First-principles data

Ti2TaMo6 [C2/m], (010) surface, 19.8 Å film | optB88-vdW | density of states within about 0.2 eV of the Fermi level 0.926 states/eV per atom
ThOHCl [R-3m], neutral O vacancy, 32-atom cell, from the pure elements | HSE06+D3(BJ) (remark: doubtful: it includes the strain energy of another functional's geometry) | formation energy 6.32 eV
RuPtO4 [P21/c] | GGA-PBEsol | lowest optical phonon at the zone centre (negative if imaginary) 105.4 cm⁻¹
orthorhombic lead(II) oxide (PbO) [Pnma], two-dimensional (2D) nanosheet, 1 layer thick | r2SCAN+rVV10 | mean electron effective mass 0.33 m_e
hexagonal Nb₂FeGa₃ [P6₃/mmc], (10-10) face, thickness t = 8.7 Å | HSE06 hybrid DFT (remark: doubtful) | largest spin moment on one atom 2.758 μB
trigonal TaMo₃S₇Se [P3m1], Cl at the Se position (Cl_Se), 1 in every 4 substituted | r2SCAN+D3(BJ) | density of states within about 0.4 eV of the Fermi level 0.288 states/eV per atom
tetragonal MgCu₂SiSe₄ [I-42m], (100) face, thickness t = 14.2 Å | r2SCAN meta-GGA | electron affinity 4.74 eV
monoclinic ScIr₂Co [C2/m] | BEEF-vdW | density of states within about 0.4 eV of the Fermi level 1.223 states/eV per atom | spin polarisation near the Fermi level -22.89 % | largest spin moment on one atom 0.735 μB